HfO2: polar orthorhombic HfO2 with 1 C and 1 La added, and 1 Hf and 2 O removed, in charge state +1, structure 42f0fd by PBEsol -> energy from the start 0.23 eV
Si: silicon with 1 O and 1 H added, and 1 Si removed, in charge state −1, structure 4f18a9 by PBEsol -> energy from the start -0.98 eV
C: diamond with 4 H added, in charge state −1, structure 2710a4 by PBEsol -> energy from the start -6.03 eV
SiC: 4H-SiC with 2 N and 1 Si added, structure 20e8f4 by DFT-r2SCAN -> energy from the start -4.82 eV